First-principles data

We ran PBE on the neutral Sn vacancy in a sheet of CdSnCl6 (32-atom cell) and found that its thickness t measured between outermost atomic centres is 2.996 Å, its mean radial shift ⟨Δr⟩ of the defect's first neighbours (negative if inward) is -0.278 Å and its largest atomic shift in the host crystal is 0.532 Å.

When P at a substitutional site in a sheet of C (carbon) (3.12% P) is calculated with r2SCAN, the thickness t measured between outermost atomic centres is 1.266 Å, the average distance from the impurity site to the 3 nearest atoms is 1.751 Å and the change in the in-plane area per atom is 1.092 %.

We ran PBEsol on neutral Mg on the Cd site in a sheet of MgCdI4 (36-atom cell) and found that its thickness t measured between outermost atomic centres is 3.384 Å, its mean radial shift ⟨Δr⟩ of the defect's first neighbours (negative if inward) is -0.051 Å and its largest atomic shift in the host crystal is 0.056 Å.

When the neutral Te vacancy (site 3 of 3) in a sheet of Ga2TeSe (36-atom cell) is calculated with PBE, the thickness t measured between outermost atomic centres is 5.492 Å, the mean radial shift ⟨Δr⟩ of the defect's first neighbours (negative if inward) is -0.151 Å and the largest atomic shift in the host crystal is 0.587 Å.

When Cr substituting for W in a sheet of MoWSe4 (25% Cr) is calculated with PBEsol (remark: doubtful), the thickness t measured between outermost atomic centres is 3.355 Å, the average distance from the impurity site to the 6 nearest atoms is 2.428 Å and the change in the in-plane area per atom is -0.772 %.

We ran PBEsol on a neutral Pd-on-S antisite (next to 1 Pd and 2 Pt) in a sheet of PtPdS4 (36-atom cell) and found that its thickness t measured between outermost atomic centres is 2.742 Å, its mean radial shift ⟨Δr⟩ of the defect's first neighbours (negative if inward) is 0.016 Å and its largest atomic shift in the host crystal is 0.047 Å.

We ran PBEsol on S-site I (6-fold site) in a sheet of Sb2S3 (antimony trisulfide) (under -0.5% of biaxial strain in its plane, 16.7% I) and found that its thickness t measured between outermost atomic centres is 8.809 Å, its average distance from the impurity site to the 6 nearest atoms is 3.353 Å and its change in the in-plane area per atom is 0.000 %.

When Sn-site In in a sheet of SnO2 (tin dioxide) (14.3% In) is calculated with PBE, the thickness t measured between outermost atomic centres is 2.032 Å, the average distance from the impurity site to the 6 nearest atoms is 2.185 Å and the change in the in-plane area per atom is 1.239 %.

We ran PBEsol on Te substituting for Cl in a sheet of PbCl2 (12.5% Te) and found that its thickness t measured between outermost atomic centres is 3.597 Å, its average distance from the impurity site to the 3 nearest atoms is 3.119 Å and its change in the in-plane area per atom is -0.694 %.

We ran PBE on the neutral Se vacancy in a sheet of TaSe2 (tantalum diselenide) (36-atom cell) and found that its thickness t measured between outermost atomic centres is 3.691 Å, its mean radial shift ⟨Δr⟩ of the defect's first neighbours (negative if inward) is 0.461 Å and its largest atomic shift in the host crystal is 0.493 Å.

We ran PBEsol on Se-site Cl in a sheet of WMoS2Se2 (under +2.25% of biaxial strain in its plane, 25% Cl) and found that its thickness t measured between outermost atomic centres is 3.264 Å, its average distance from the impurity site to the 3 nearest atoms is 2.495 Å and its change in the in-plane area per atom is 0.000 %.

We ran r2SCAN on a neutral Se vacancy (site 4 of 4) in a sheet of TaMo3Se8 (36-atom cell) and found that its thickness t measured between outermost atomic centres is 3.544 Å, its mean radial shift ⟨Δr⟩ of the defect's first neighbours (negative if inward) is -0.077 Å and its largest atomic shift in the host crystal is 0.206 Å.

We ran PBE on a neutral S-on-Ga antisite in a sheet of GaS (36-atom cell) and found that its thickness t measured between outermost atomic centres is 5.307 Å, its mean radial shift ⟨Δr⟩ of the defect's first neighbours (negative if inward) is 0.159 Å and its largest atomic shift in the host crystal is 0.607 Å.

We ran PBE+D3(BJ) on an isolated sheet of SnO (tin monoxide) [Pmn2_1] (2 layers) (remark: doubtful) and found that its thickness t measured between outermost atomic centres is 8.470 Å.

When a neutral Pt vacancy in a sheet of PtSe2 (36-atom cell) is calculated with PBEsol, the thickness t measured between outermost atomic centres is 3.607 Å, the mean radial shift ⟨Δr⟩ of the defect's first neighbours (negative if inward) is -0.108 Å and the largest atomic shift in the host crystal is 0.622 Å.

When neutral Te on the Se site in a sheet of HfSeTe (36-atom cell) is calculated with PBEsol, the thickness t measured between outermost atomic centres is 3.665 Å, the mean radial shift ⟨Δr⟩ of the defect's first neighbours (negative if inward) is 0.026 Å and the largest atomic shift in the host crystal is 0.044 Å.